Mg2Al3GaO8 [Cm] was studied in MACE-MPA-0+D3(BJ) (machine-learned potential), where its shear sound speed (polycrystalline) equals 5.137 km/s and its Debye characteristic temperature from elastic data equals 822.9 K.
Within PET-MAD-S 1.6 (machine-learned potential), monoclinic TaNb4W [C2/m] is found to have a shear sound speed (polycrystalline) of 1.605 km/s and a Debye characteristic temperature from elastic data of 206.8 K.
tetragonal Sr2NiO2F2 [I4/mmm] was studied in PBEsol, where its shear sound speed (polycrystalline) equals 3.020 km/s and its Debye characteristic temperature from elastic data equals 418.7 K.
Within PBEsol, hexagonal ScTi [P-6m2] (superlattice period 1 + 1) is found to have a shear sound speed (polycrystalline) of 3.507 km/s and a Debye characteristic temperature from elastic data of 429.4 K.
Within PBEsol, trigonal CaAl2SiGeO8 [P3] is found to have a shear sound speed (polycrystalline) of 3.654 km/s and a Debye characteristic temperature from elastic data of 514.3 K.
monoclinic LaAlSeS [Pm] was studied in HISS, where its shear sound speed (polycrystalline) equals 2.919 km/s and its Debye characteristic temperature from elastic data equals 336.0 K.
orthorhombic Hf2SiN [Immm] was studied in PBEsol, where its shear sound speed (polycrystalline) equals 1.998 km/s and its Debye characteristic temperature from elastic data equals 272.6 K.
tetragonal Fe3CoPd2 [P4/mmm] was studied in PBEsol, where its shear sound speed (polycrystalline) equals 2.929 km/s and its Debye characteristic temperature from elastic data equals 420.9 K.
Within r2SCAN, tetragonal GaAl4As2P3 [I-4m2] is found to have a shear sound speed (polycrystalline) of 3.926 km/s and a Debye characteristic temperature from elastic data of 467.7 K.
Within Stillinger-Weber (force field), ZnCdHg3STe4 [Cm] is found to have a shear sound speed (polycrystalline) of 1.571 km/s and a Debye characteristic temperature from elastic data of 167.6 K.
Within MACE-MPA-0 (machine-learned potential), orthorhombic La2PdPtIn2Ga4 [C222] is found to have a shear sound speed (polycrystalline) of 2.081 km/s and a Debye characteristic temperature from elastic data of 250.0 K.
Within HSE06, monoclinic Sr2CaPbTe4 [P2/m] is found to have a shear sound speed (polycrystalline) of 2.042 km/s and a Debye characteristic temperature from elastic data of 205.0 K.
trigonal Co6N [P-31m] was studied in PBEsol, where its shear sound speed (polycrystalline) equals 3.338 km/s and its Debye characteristic temperature from elastic data equals 519.9 K.
AgAlSiTeSe3 [P1] was studied in PBEsol, where its shear sound speed (polycrystalline) equals 1.999 km/s and its Debye characteristic temperature from elastic data equals 225.7 K.
tetragonal Ga7As6P [I-4m2] was studied in PBEsol, where its shear sound speed (polycrystalline) equals 2.938 km/s and its Debye characteristic temperature from elastic data equals 344.8 K.
Within PBEsol, orthorhombic In5P3As2 [Imm2] is found to have a shear sound speed (polycrystalline) of 2.419 km/s and a Debye characteristic temperature from elastic data of 269.6 K.
Within PET-OMat-S (machine-learned potential), trigonal Pt9AlGa2 [P-3m1] is found to have a shear sound speed (polycrystalline) of 2.037 km/s and a Debye characteristic temperature from elastic data of 275.1 K.
orthorhombic HfSi2C3 [Imm2] was studied in PBEsol, where its shear sound speed (polycrystalline) equals 3.295 km/s and its Debye characteristic temperature from elastic data equals 481.9 K.
ZrTaSi2 [Pmc21] was studied in PBEsol, where its shear sound speed (polycrystalline) equals 3.459 km/s and its Debye characteristic temperature from elastic data equals 454.1 K.
Al4PAs2Sb [P-42m] was studied in PBEsol, where its shear sound speed (polycrystalline) equals 3.225 km/s and its Debye characteristic temperature from elastic data equals 372.2 K.
Within PET-OMAD-S (machine-learned potential), cubic Sc4Cu3Ru [Im-3m] is found to have a shear sound speed (polycrystalline) of 2.744 km/s and a Debye characteristic temperature from elastic data of 360.3 K.
MgSbS2Cl [C2/m] was studied in PBEsol, where its shear sound speed (polycrystalline) equals 2.549 km/s and its Debye characteristic temperature from elastic data equals 300.6 K.
orthorhombic Ca4Zn3CdSi4 [Imm2] was studied in PBEsol, where its shear sound speed (polycrystalline) equals 3.288 km/s and its Debye characteristic temperature from elastic data equals 392.2 K.
BeAlSiP3 [Cc] was studied in PBEsol, where its shear sound speed (polycrystalline) equals 4.847 km/s and its Debye characteristic temperature from elastic data equals 613.9 K.